Simulation summary

HSE predicts that β-MoMgO4 (+4.5% axial strain along [100] at fixed cross-section) has a mean nearest-neighbor separation of 1.809 Å, a shortest center-to-vertex distance in the Mo coordination polyhedron of 1.730 Å and a longest center-to-vertex distance in the Mo coordination polyhedron of 1.853 Å.

r²SCAN+D3(BJ) gives Pt3NiTe8 (R-3m) (on the lattice of Pt3NiSe8) a mean nearest-neighbor separation of 2.568 Å and an average of the 3 shortest interatomic distances from the Te site of 2.599 Å.

r²SCAN predicts that Fe2Ca3O4Cl2 (I4/mmm) (constrained to the Sr3Fe2O4Cl2 lattice) has a mean nearest-neighbor separation of 2.324 Å and a mean first-shell distance ⟨R⟩ for the Ca site of 2.531 Å.

GGA-PBEsol predicts that Ni3GaVSe8 (R3m) (on the lattice of Mn3GaVSe8) has a mean nearest-neighbor separation of 2.367 Å and an average of the 6 shortest interatomic distances from the Ni site of 2.435 Å.

r²SCAN gives Ga2Y2Sc3N7 (R3m) ((0001) biaxial strain, ε∥ = +2.4%, ε⊥ = 0) a mean nearest-neighbor separation of 2.290 Å, a shortest center-to-vertex distance in the Y coordination polyhedron of 2.380 Å and a longest center-to-vertex distance in the Y coordination polyhedron of 2.409 Å.

r²SCAN predicts that In2ScSe4 (Imma) (constrained to the ScIn2S4 lattice) has a mean nearest-neighbor separation of 2.555 Å and an average of the 4 shortest interatomic distances from the Se site of 2.618 Å.

HSE predicts that CaHfPb2O6 (F-43m) (remark: doubtful: two programs disagree under PBEsol) has a mean nearest-neighbor separation of 2.221 Å and an average of the 6 shortest interatomic distances from the Hf site of 2.035 Å.

HSE06+D3 gives GaLuCl6 (C2) (constrained to the InGaCl6 lattice) a mean nearest-neighbor separation of 2.396 Å and an average of the 6 shortest interatomic distances from the Lu site of 2.580 Å.

r²SCAN+rVV10 predicts that ReVMo2Te8 (Imm2) ((010) biaxial strain, ε∥ = +2%, ε⊥ = 0) has a mean nearest-neighbor separation of 2.717 Å, a shortest center-to-vertex distance in the Re coordination polyhedron of 2.700 Å and a longest center-to-vertex distance in the Re coordination polyhedron of 2.709 Å.

r²SCAN predicts that Co3NiSi8 (Cmmm) ((001) biaxial strain, ε∥ = -2.4%, ε⊥ = 0) has a mean nearest-neighbor separation of 2.252 Å, a shortest center-to-vertex distance in the Co coordination polyhedron of 2.245 Å and a longest center-to-vertex distance in the Co coordination polyhedron of 2.273 Å.

r²SCAN predicts that CuBa3 (Cmmm) (constrained to the Ba3Ni lattice) has a mean nearest-neighbor separation of 3.150 Å and an average of the 6 shortest interatomic distances from the Cu site of 3.156 Å.

GGA-PBEsol gives Zn3FeO4 (Amm2) (magnetic ordering: UUD) a mean nearest-neighbor separation of 1.952 Å.